DFT results

[r2SCAN] cubic GaRhLi₂ (No. 216): bulk modulus = 90 GPa
[r2SCAN] orthorhombic ZrHf₂N (No. 65): bulk modulus = 143 GPa
[r2SCAN] monoclinic Zn₅Fe₂ (No. 12): bulk modulus = 109 GPa
[r2SCAN] tetragonal InTcZr₂ (No. 123): bulk modulus = 131 GPa
[r2SCAN+D4] monoclinic Ti₂Sc₂O₇ (No. 12): bulk modulus = 147 GPa
[r2SCAN+rVV10] cubic ordered GaSb₀.₁₂₅As₀.₈₇₅ (No. 216): bulk modulus = 72 GPa
[r2SCAN+rVV10] FeGa2F9 (P-3m1): bulk modulus = 126 GPa
[r2SCAN] tetragonal GaMnNi₂ (No. 139): bulk modulus = 166 GPa [experiment: GaMnNi2 (L2_1, Fm-3m): bulk modulus = 146 GPa]